According to HSE, interstitial Si in diamond cubic Si in Fd-3m (charge +1, spin 1/2, about C3v symmetry, nucleus: Si with 5 Si at 2.35 to 2.47 Å, 2.41 Å from the atom with the most spin, mean of 3 alike) (remark: this charge is never the stable one; the isotropic part lacks core polarization) has an isotropic hyperfine constant a(²⁹Si) of -42.1 MHz and an axial spin-dipolar term b of the ²⁹Si A-tensor (A∥ = a_iso + 2b) of -3.26 MHz.